Simulation summary

Crystal  Space group  System  Theory  Remark  Result  measured
rhombohedral Al4C3  R-3m  Ge substituting for Al (site 1 of 2), 1 in 16  PET-OMat-S (machine-learned potential)  -  energy of substitution 1.66 eV  -
nickel monosilicide (NiSi)  #59  (001) facet, 18.7-Å-thick slab  LDA  -  calculated electronic band gap 0.00 eV  bulk NiSi (Pnma): band gap = 0 eV (metallic, no gap)
ordered Ge2.5Si0.5N4  #82  substitutional Al on the Ge site (Al_Ge) (site 1 of 2), 1 in every 10 substituted  PBEsol  -  a-axis length 6.780 angstrom; lattice parameter c 6.710 angstrom; average of the 4 shortest interatomic distances from the doping site 1.865 angstrom; atomic volume change ΔΩ/Ω0 0.287 %  -
platinum disulfide (PtS2)  #164  sheet, 3L  HSE06  -  electron affinity χ 4.75 eV  -
CuAl6  #12  neutral Cu vacancy (V_Cu), supercell size: 35 atoms  PBEsol  -  mean density of states in a window of roughly ±0.4 eV centred on EF 0.405 states/eV per atom  -
ordered CsAgI1.5Cl1.5  #42  -  LDA  doubtful: it includes the strain energy of another functional's geometry  formation energy -1.11 eV per atom  -
TiGeO4  #31  -  PBEsol  -  V/N 9.9 Å³ per atom  -
Sn4S7O  #1  -  PBE  -  average distance between S and its 3 nearest neighbours 2.619 angstrom  -
ordered ZrGe0.5Si0.5O4  #82  neutral antisite Ge on the Zr sublattice (Ge_Zr) (site 2 of 2), 24-atom supercell, referenced to the pure elements  PBE  -  defect formation energy 8.30 eV  -
β-silicon nitride (0001)  -  5.9-Å-thick slab  MS2  -  electron affinity χ 3.70 eV  Si3N4 (amorphous): electron affinity = 2.1 eV
germanium selenide (GeSe)  -  substitutional Te on the Se site (Te_Se) in a sheet, 1 in every 18 substituted  PBE  -  a-axis length 3.986 angstrom; cell length b 4.275 angstrom; z_max − z_min of the atomic positions 2.970 angstrom; average of the 3 shortest interatomic distances from the doping site 2.817 angstrom; change in the in-plane area per atom 0.637 %  -
orthorhombic nickel germanide (100)  -  5.4-Å-thick slab  MACE-MPA-0 (machine-learned potential)  -  surface energy 1.41 J m⁻²  -